First-principles data

β-Ga2O3 in C2/m, K on Ga's site, charge -1, spin 1/2, on the Ga site with 6 O at a mean 2.00 Å, about C1 symmetry, nucleus: Ga with 4 O at 1.83 to 1.85 Å, 2.91 Å from the atom with the most spin by hybrid DFT (HSE06) (remark: this charge is never the stable one; the isotropic part lacks core polarization) → ⁶⁹Ga principal hyperfine coupling constant (smallest in magnitude) -12.6 MHz, ⁶⁹Ga principal hyperfine coupling constant (second largest in magnitude) -13.5 MHz, ⁶⁹Ga principal hyperfine coupling constant (largest in magnitude) -14.3 MHz
GaN, defect pair of lithium in an interstitial position and cadmium incorporated on the gallium sublattice, charge +1, spin 1/2, about Cs symmetry, nucleus: Ga with 4 N at 1.92 to 2.00 Å and 1 Li at 2.41 Å, 5.25 Å from the atom with the most spin, mean of 2 alike by hybrid DFT (HSE06) (remark: the isotropic part lacks core polarization) → ⁶⁹Ga principal hyperfine coupling constant (smallest in magnitude) -16.5 MHz, ⁶⁹Ga principal hyperfine coupling constant (second largest in magnitude) -22.3 MHz, ⁶⁹Ga principal hyperfine coupling constant (largest in magnitude) -23.3 MHz